Calculated properties

According to LDA (VWN), an ultrathin sheet of MoNbS2Se2 [C2/m] (thickness 1 layer) has a near-Fermi-level density of states (DOS, window half-width ≈ 0.2 eV) of 0.582 states/eV per atom.

At the optB88-vdW level, the (100) surface of PtZn3 [Pmmn] (4.4 Å film) (remark: doubtful: it includes the strain energy of another functional's geometry) shows a surface energy of 1.32 J/m2.

At the AM05 level, a Cu substitutional on Zn (Cu(Zn)) in AgMg5Zn2 [Fmmm] (on 1 of 8 sublattice sites) shows a near-Fermi-level density of states (DOS, window half-width ≈ 0.4 eV) of 0.308 states/eV per atom.

According to GGA-PBEsol, neutral interstitial W (W(i)) in MoS7SeW3 [Pm] (24 atoms per supercell) (remark: doubtful) has a net spin magnetic moment per cell of 0.000 Bohr magnetons and a highest spin magnetic moment among all atomic sites of 0.000 Bohr magnetons.

At the vdW-DF-cx level, KTe2Tl [I4/mcm] shows an elastic stiffness constant C44 of 13.57 GPa, a polycrystalline Poisson's ratio ν (Hill average) of 0.235, a longitudinal sound velocity vl (polycrystalline) of 2.563 km/s, a polycrystalline shear wave velocity of 1.509 km/s and a Debye temperature from elastic wave velocities of 153.4 K.

At the HSE level, ClO3Tl(11-20) [R3m] (8.9 Å thick film) shows a theoretical bandgap energy of 5.27 eV.

At the DFT-LDA level, a Na substitutional on Hf (Na(Hf)) in HfTe5 [Cmcm] (on 1 of 6 sublattice sites) (remark: doubtful: it includes the strain energy of another functional's geometry) shows a ΔE_sub of 2.71 eV.

At the GGA-PBEsol level, Hg3SSe2 [Cc] (remark: without LO-TO splitting) shows a highest optical phonon frequency at Γ of 259 cm-1.

At the MS0 level, a Zr substitutional on Bi (Zr(Bi)) (site 3 of 3) in Bi3InTe6 [Cm] (on 1 of 9 sublattice sites) shows a highest spin magnetic moment among all atomic sites of 0.066 Bohr magnetons.

According to r²SCAN, Al2AsInSb2 [P1] has an a-axis lattice constant of 4.333 Å, a b lattice parameter of 7.523 Å and a c lattice constant of 11.49 Å.

According to r2SCAN+rVV10, NbNiTi(010) [Ima2] (9.1 Å thick film) has a surface energy of 2.72 J/m2.

At the GGA-PBEsol level, a (100) film of Rh2Ge (about 11 Å thick, with Ir for the outermost Rh) shows an E_vac − EF of 4.79 eV.